Calculated properties

r2SCAN on HSE06 geometries gives a zinc–oxygen divacancy (V(Zn)–V(O)) in B4 OZn (charge +1, spin 1/2, about C1 symmetry, nucleus: Zn with 4 O at 1.93 to 1.99 Å, 1.99 Å from the atom with the most spin) (remark: the isotropic part lacks core polarization) an isotropic part of the zinc-67 hyperfine coupling of -20.2 MHz and an axial component (A∥ − A_iso)/2 of the ⁶⁷Zn hyperfine tensor of -2.38 MHz. PBEsol on HSE06 geometries gives silver incorporated on the gallium sublattice in InGaZnO4 (indium gallium zinc oxide) [P2/m] (Ga and Zn ordered in rows, charge +1, spin 1/2, about Cs symmetry, nucleus: Zn with 4 O at 1.95 to 1.99 Å, 1.99 Å from the atom with the most spin, mean of 2 alike) (remark: the isotropic part lacks core polarization) an isotropic part of the zinc-67 hyperfine coupling of -10.3 MHz and an axial component (A∥ − A_iso)/2 of the ⁶⁷Zn hyperfine tensor of 2.65 MHz.